ordered RbI₀.₅Br₀.₅ (space group R-3m, No. 166) by r2SCAN+SOC -> SOC-induced valence-band spin splitting 0.00 meV, spin-splitting parameter α of the valence band 0.00 eV Å, conduction-band spin splitting 0.00 meV, spin-splitting parameter α of the conduction band 0.00 eV Å
K₆AtCl₅ (space group C2/m, No. 12) by r2SCAN+SOC -> SOC-induced valence-band spin splitting 0.00 meV, spin-splitting parameter α of the valence band 0.00 eV Å, conduction-band spin splitting 0.00 meV, spin-splitting parameter α of the conduction band 0.00 eV Å
Ca₃In₂Se₆O₁₈ (space group R-3c, No. 167) by r2SCAN+SOC -> SOC-induced valence-band spin splitting 0.00 meV, spin-splitting parameter α of the valence band 0.00 eV Å, conduction-band spin splitting 0.00 meV, spin-splitting parameter α of the conduction band 0.00 eV Å
CaY₂ZrO₆ (calcium yttrium zirconium oxide) (space group R3, No. 146) by r2SCAN+SOC -> SOC-induced valence-band spin splitting 6 meV, conduction-band spin splitting 0.00 meV
Sr3GeH2 (space group Cmcm) by r2SCAN+SOC -> SOC-induced valence-band spin splitting 0.00 meV, spin-splitting parameter α of the valence band 0.00 eV Å, conduction-band spin splitting 0.00 meV, spin-splitting parameter α of the conduction band 0.00 eV Å
Ba₃LaRhO₆ (barium lanthanum rhodium oxide) (space group R-3c, No. 167) by r2SCAN+SOC -> SOC-induced valence-band spin splitting 0.00 meV, spin-splitting parameter α of the valence band 0.00 eV Å, conduction-band spin splitting 0.00 meV, spin-splitting parameter α of the conduction band 0.00 eV Å
Ba₂Re₆S₁₁ (barium rhenium sulfide) (space group R-3c, No. 167) by r2SCAN+SOC -> SOC-induced valence-band spin splitting 0.00 meV, spin-splitting parameter α of the valence band 0.00 eV Å, conduction-band spin splitting 0.00 meV, spin-splitting parameter α of the conduction band 0.00 eV Å
SnRb₂BrCl₅ (space group I4mm, No. 107) by r2SCAN+SOC -> SOC-induced valence-band spin splitting 0.00 meV, conduction-band spin splitting 0.00 meV
CsRbI₂O₆ (space group Pm, No. 6) by r2SCAN+SOC -> SOC-induced valence-band spin splitting 16 meV, spin-splitting parameter α of the valence band 0.27 eV Å, conduction-band spin splitting 120 meV, spin-splitting parameter α of the conduction band 0.98 eV Å
C₁₀H₈FNO₂S (space group P-1, No. 2) by r2SCAN+SOC -> SOC-induced valence-band spin splitting 0.00 meV, spin-splitting parameter α of the valence band 0.00 eV Å, conduction-band spin splitting 0.00 meV, spin-splitting parameter α of the conduction band 0.00 eV Å
KBiMo₂O₈ (potassium bismuth molybdenum oxide) (space group P-3m1, No. 164) by r2SCAN+SOC -> SOC-induced valence-band spin splitting 0.00 meV, spin-splitting parameter α of the valence band 0.00 eV Å, conduction-band spin splitting 0.00 meV, spin-splitting parameter α of the conduction band 0.00 eV Å
BaCuInSe₃ (barium copper indium selenide) (space group Cmcm, No. 63) by r2SCAN+SOC -> SOC-induced valence-band spin splitting 0.00 meV, spin-splitting parameter α of the valence band 0.00 eV Å, conduction-band spin splitting 0.00 meV, spin-splitting parameter α of the conduction band 0.00 eV Å
Sr₂BiV₃O₁₁ (strontium bismuth vanadium oxide) (space group P-1, No. 2) by r2SCAN+SOC -> SOC-induced valence-band spin splitting 0.00 meV, spin-splitting parameter α of the valence band 0.00 eV Å, conduction-band spin splitting 0.00 meV, spin-splitting parameter α of the conduction band 0.00 eV Å
Li₂Be₂S₃ (lithium beryllium sulfide) (space group C2/c, No. 15) by r2SCAN+SOC -> SOC-induced valence-band spin splitting 0.00 meV, spin-splitting parameter α of the valence band 0.00 eV Å, conduction-band spin splitting 0.00 meV, spin-splitting parameter α of the conduction band 0.00 eV Å
Nb₃TiLaBa₄O₁₅ (space group P3m1, No. 156) by r2SCAN+SOC -> SOC-induced valence-band spin splitting 0.00 meV, conduction-band spin splitting 9 meV, spin-splitting parameter α of the conduction band 0.14 eV Å
Pd(SO₄)₂·2H₂O (space group P2₁/c, No. 14) by r2SCAN+SOC -> SOC-induced valence-band spin splitting 0.00 meV, spin-splitting parameter α of the valence band 0.00 eV Å, conduction-band spin splitting 0.00 meV, spin-splitting parameter α of the conduction band 0.00 eV Å
BaNbO₃ (barium niobium oxide) (space group P6₃/mmc, No. 194) by r2SCAN+SOC -> SOC-induced valence-band spin splitting 0.00 meV, spin-splitting parameter α of the valence band 0.00 eV Å, conduction-band spin splitting 0.00 meV, spin-splitting parameter α of the conduction band 0.00 eV Å
K₄Nb₈SiO₃₄P₄ (space group P-4m2, No. 115) by r2SCAN+SOC -> SOC-induced valence-band spin splitting 0.00 meV, conduction-band spin splitting 0.00 meV, spin-splitting parameter α of the conduction band 0.08 eV Å
C17H17ClN2O3 (space group P-1) by r2SCAN+SOC -> SOC-induced valence-band spin splitting 0.00 meV, spin-splitting parameter α of the valence band 0.00 eV Å, conduction-band spin splitting 0.00 meV, spin-splitting parameter α of the conduction band 0.00 eV Å
C₈H₁₈Cd₂Cl₄N₂O₆ (space group P2₁/c, No. 14) by r2SCAN+SOC -> SOC-induced valence-band spin splitting 0.00 meV, spin-splitting parameter α of the valence band 0.00 eV Å, conduction-band spin splitting 0.00 meV, spin-splitting parameter α of the conduction band 0.00 eV Å
LiHI₃ (space group P-1, No. 2) by r2SCAN+SOC -> SOC-induced valence-band spin splitting 0.00 meV, spin-splitting parameter α of the valence band 0.00 eV Å, conduction-band spin splitting 0.00 meV, spin-splitting parameter α of the conduction band 0.00 eV Å
CaIn₂Se₄ (calcium indium selenide) (space group I422, No. 97) by r2SCAN+SOC -> SOC-induced valence-band spin splitting 16 meV, conduction-band spin splitting 22 meV
Li₅S₂Cl (space group P2₁/c, No. 14) by r2SCAN+SOC -> SOC-induced valence-band spin splitting 0.00 meV, spin-splitting parameter α of the valence band 0.00 eV Å, conduction-band spin splitting 0.00 meV, spin-splitting parameter α of the conduction band 0.00 eV Å
Cs₂PtU₃O₁₂ (cesium platinum uranium oxide) (space group R-3m, No. 166) by r2SCAN+SOC -> SOC-induced valence-band spin splitting 0.00 meV, spin-splitting parameter α of the valence band 0.00 eV Å, conduction-band spin splitting 0.00 meV, spin-splitting parameter α of the conduction band 0.00 eV Å